reaction of adsorbed Al(CH3)3Cl with adsorbed TiCl3 to give adsorbed Al(CH3)2Cl and adsorbed Ti(CH3)Cl3 on Al-terminated γ-TiAl(110)
functional: RPBE//rev-vdW-DF2
remark: may include the slab's own magnetism; the saddle is only one stage's, and another may be higher; DFT didn't follow the whole path
E_act vs. separately adsorbed reactants: 0.31 eV